Mg6Se2STe3 (No. 189) by DFT-PBE -> arithmetic mean of the Voigt and Reuss shear moduli 23.25 GPa, modulus of elasticity (Hill average) 60.96 GPa, Γ-point frequency of the computational cell's topmost phonon branch 337.2 cm-1, mixing enthalpy with respect to P-6m2 Mg2STe and P-6m2 Mg2SeTe -0.306 meV per atom, Voigt-Reuss-Hill Poisson ratio ν_VRH 0.311, longitudinal wave velocity of the polycrystalline aggregate 4.453 km s⁻¹